formula; symmetry; method; result
NpTlNa2Cl6; R3; r²SCAN+rVV10; "electron density-of-states effective mass 19 m_e; conduction band effective density of states Nc at 300 K 2.1e+21 per cm³; spacing of the two lowest conduction bands in the spin channel of the CBM 0.12 eV; energy of the opposite-spin conduction band minimum above the CBM 0.73 eV; valence band DOS mass 23 m_e; VB effective density of states at 300 K 2.7e+21 per cm³"
FeCoAlSi; Pmmm; r²SCAN; "Co–Al nearest-neighbor distance 2.40 angstrom; Fe–Si nearest-neighbor distance 2.40 angstrom"